HSE06@PBE predicts that Br6 Mg2 Pb1 [Cm, monoclinic] has a calculated VBM–CBM gap of 3.44 eV.
DFT-PBE gives Ga2AlPAs2 [P3m1] a calculated VBM–CBM gap of 0.78 eV.
DFT-PBE gives the (010) surface of MgZnO2 [Pmmn] (8.5 Å film) a calculated VBM–CBM gap of 2.31 eV. In experiments on Mg0.5Zn0.5O (alloy), the band gap is 4.5 eV (film, metastable solid solution).
MS2 gives scheelite-type RbTcO4(0 0 1) [I41/a, tetragonal] (thickness t = 6.5 Å) a calculated VBM–CBM gap of 3.86 eV.
PBE0@PBE predicts that MgO [Fm-3m] has a calculated VBM–CBM gap of 7.24 eV. Measurements on it find a band gap of 7.8 eV (rock-salt, approximate).
DFT-HSE06 gives trigonal Te a calculated VBM–CBM gap of 0.82 eV. Experiment gives it a band gap of 0.34 eV (300 K).
DFT-PBE predicts that Ge1 Sb4 Sn1 Te8 [C2/m, monoclinic] has a calculated VBM–CBM gap of 0.16 eV.
DFT-PBE predicts that the (11-20) surface of PdAu [R-3m] (5.6 Å film) has a calculated VBM–CBM gap of 0.00 eV.
HSE06@PBE predicts that the (110) surface of orthorhombic tridymite (SiO2) [C2221] (13.2 Å film) has a calculated VBM–CBM gap of 3.48 eV. Experiment gives bulk SiO2 (amorphous, fused silica) a band gap of 9.0 eV (298 K).
DFT-PBE gives Ni1 Ru1(1 0 1) [P4/mmm, tetragonal] (thickness t = 8.5 Å) a calculated VBM–CBM gap of 0.00 eV.
DFT-PBE gives Co1 Cu2(11-20) [P-3m1, trigonal] (thickness t = 5.0 Å) a calculated VBM–CBM gap of 0.00 eV.
DFT-HSE06 gives sphalerite ZnSe a calculated VBM–CBM gap of 2.29 eV. When it is measured, the band gap is 2.58 eV (298 K).